First-principles data

formula & space group & system & functional & r_min(Cr–Al), charge state q = +1 [Å] & r_min(Cr–Al), charge state q = 0 [Å] \\
\hline
AlSb & F-43m & interstitial Cr & DD-RSH-CAM & 2.76 & 2.73 \\